First-principles data

Crystal, Symmetry, System, Theory, Computed E_gap [eV]
orthorhombic TiRuNi3Al3, "Amm2, orthorhombic", -1.6% [100] uniaxial strain, MS0, 0.00
AgIn2F7, R-3m, -, LMBJ, 3.22